DFT results

The (100) surface of zinc metastannate (C2/m, #12) (6.3 Å slab) was studied in HSE06@PBE, where its EA equals 5.39 eV.

Within DFT (PBE), the (110) surface of InBi (F-43m) (7.3 Å film) is found to have an EA of 4.08 eV.

The (110) surface of lithium iodide (Fm-3m, #225) (6.3 Å slab) was studied in DFT (PBEsol), where its EA equals 2.24 eV. Experiment gives LiI (Fm-3m) an electron affinity of 1.4 eV.

Within DFT (PBE), the (010) surface of Pb1 Sn1 Te2 (C2/m, #12) (4.6 Å slab) is found to have an EA of 3.66 eV.

Within vdW-DF-C09, the (100) surface of Ge3 Sn2 (C2/m, #12) (12.5 Å thick hydrogen-passivated film) is found to have an EA of 4.31 eV.

Within DFT (r2SCAN), the (001) surface of AlN (Fm-3m) (8.1 Å film) is found to have an EA of 1.18 eV. In the lab, AlN (wurtzite, P63mc) shows an electron affinity of 1.9 eV (298 K).

The (001) surface of HfTiO4 (P2/c) (7.6 Å film) was studied in DFT (PBEsol), where its EA equals 3.72 eV.

The (100) surface of t-hafnia (8.8 Å slab) was studied in DFT (PBE), where its EA equals 1.73 eV. In experiments on HfO2 (phase not stated), the electron affinity is 2.7 eV.